DFT results

We ran r2SCAN meta-GGA on TlSc(SeO4)2 in P-3m1 and found that its density is 4.30 g/cm³, its energy above competing phases is 4 meV/atom and its cohesive energy is 4.26 eV/atom.

When KPt₂Zn₂ in I4/mmm, No. 139 is calculated with r2SCAN meta-GGA, the bulk modulus is 86 GPa.